Simulation summary

FeNi2 in P-3m1 was studied in MACE-MPA-0 (machine-learned potential), where its VRH shear modulus G equals 84.49 GPa, its polycrystalline Young's modulus (Hill) equals 219.6 GPa, its C11 equals 308.1 GPa, its C12 equals 120.0 GPa, its C13 equals 108.3 GPa and its C33 equals 353.6 GPa.

Within DFT (PBEsol), Ge2SSeTe2 in P2 is found to have a calculated band-gap energy of 0.31 eV.

Within DFT (r2SCAN), TaIrCo6 in P4/mmm is found to have a total magnetic moment per atom of 1.13 Bohr magnetons per atom.

C31H27NO in P1 ((100) biaxial strain, ε = +1.2%) was studied in SCC-DFTB+LJ (tight binding), where its calculated band-gap energy equals 2.28 eV.

MgNbRuAl in F-43m was studied in vdW-DF, where its compression modulus equals 143 GPa.

CrMoP8 in C2 was studied in hybrid DFT (HSE06) (remark: doubtful: it includes the strain energy of another functional's geometry), where its heat of formation equals -0.28 eV/atom.

Au2Ag2Ga in P4/mbm (-3% uniaxial deformation along [110], cell otherwise fixed) was studied in DFT (r2SCAN) (remark: doubtful), where its E(ε) − E(0) equals 8.636 meV atom⁻¹.

ScCo5 in P6/mmm was studied in DFT (r2SCAN), where its total magnetic moment per atom equals 1.26 Bohr magnetons per atom.